First-principles data

Formula & System & Functional & Remark & Total-energy difference relative to the preferred form with mm2 site symmetry [eV] & Interatomic distance from Re averaged over its first nearest neighbors (1NN) [angstrom] & Re off-center displacement [angstrom] \\
\hline
2H-phase WSe$_2$ (P63/mmc) with 12.5% substitution of Re for W (dopant density 2.0×10²¹ cm⁻³) & bulk layered crystal, periodic array of neutral dopants, at the undoped r2SCAN+rVV10 lattice, a competing form, site symmetry -6m2 & r2SCAN+rVV10 & not checked against measurements & 0.10 & 2.515 & 0.00 \\